DFT results

- ZrVN2 [Pmma]: HSE06 density of states within about 0.2 eV of the Fermi energy 0.235 states/eV per atom, spin polarization around the Fermi energy -7.28 %, largest single-site spin moment (m_max) 1.361 μ_B
- AgNiTe [P4/nmm, No. 129]: HSE06 density of states within about 0.2 eV of the Fermi energy 0.365 states/eV per atom, Hill shear modulus 21.97 GPa, Young's modulus E in the Hill approximation 60.70 GPa, elastic stiffness coefficient c11 126.3 GPa, elastic stiffness coefficient c12 61.76 GPa, elastic stiffness coefficient c13 63.10 GPa
- TiCuAl6 [Fm-3m]: SCAN density of states within about 0.2 eV of the Fermi energy 0.340 states/eV per atom
- Heusler Co2FeGe, +1.6% uniaxial strain along [111]: HSE06 density of states within about 0.2 eV of the Fermi energy 0.118 states/eV per atom, spin polarization around the Fermi energy 99.56 %, largest single-site spin moment (m_max) 3.313 μ_B, strain-induced change in total energy 2.817 meV per atom, longitudinal stress in uniaxial tension (+) or compression (−) 4.781 GPa
- HfPtNiAl [F-43m]: LDA density of states within about 0.2 eV of the Fermi energy 0.613 states/eV per atom, mean carrier speed at the Fermi energy 4.459 10⁵ m/s
- Cu3Mg2S4Te [R3m, No. 160]: r2SCAN density of states within about 0.2 eV of the Fermi energy 0.642 states/eV per atom
- nickel monotelluride [R-3m, No. 166]: rVV10 density of states within about 0.2 eV of the Fermi energy 0.598 states/eV per atom, mean carrier speed at the Fermi energy 5.694 10⁵ m/s
- AgPt2Zn [I-4m2]: MS2 density of states within about 0.2 eV of the Fermi energy 0.556 states/eV per atom, mean carrier speed at the Fermi energy 4.552 10⁵ m/s
- Ni2RhTa [I-4m2, No. 119]: HSE06 density of states within about 0.2 eV of the Fermi energy 0.408 states/eV per atom, mean carrier speed at the Fermi energy 5.270 10⁵ m/s
- V7Pt [I4/mmm]: HSE06 density of states within about 0.2 eV of the Fermi energy 0.500 states/eV per atom, Hill shear modulus 74.06 GPa, Young's modulus E in the Hill approximation 200.8 GPa, elastic stiffness coefficient c11 314.4 GPa, elastic stiffness coefficient c12 220.4 GPa, elastic stiffness coefficient c13 156.0 GPa
- In2Mg [P-62m, No. 189]: r²SCAN+SOC (remark: doubtful) density of states within about 0.2 eV of the Fermi energy 0.454 states/eV per atom
- CuSr2 [I4/mmm, No. 139], on the lattice of Sr2Au: HSE06 (remark: doubtful) density of states within about 0.2 eV of the Fermi energy 0.807 states/eV per atom, mean carrier speed at the Fermi energy 4.637 10⁵ m/s